{"compound": "InGaMgO4", "space_group": "R3m", "method": "HSE06@PBE", "calculated widest gap near the Fermi level [eV]": 3.844, "calculated gap between filled and empty levels [eV]": 3.844}